Calculations on vanadium at the La position in hexagonal lanthanum sesquioxide (q = +1, S = 1/2, approximate Cs symmetry) with PBEsol on HSE06 geometries yield a total net spin on lanthanum atoms of 0.03 electrons, a total net spin on oxygen atoms of 0.09 electrons and a total net spin on vanadium atoms of 0.88 electrons.

Calculations on a defect pair of N at the O position and La at the Zr position in m-zirconium(IV) oxide (+3 charge state, spin-1/2, at the O site with 3 Zr neighbors at an average distance of 2.09 Å, near-C1 symmetry) with hybrid DFT (HSE06) yield a total net spin on lanthanum atoms of 0.00 electrons, a total net spin on nitrogen atoms of 0.66 electrons, a total net spin on oxygen atoms of 0.32 electrons and a total net spin on zirconium atoms of 0.02 electrons.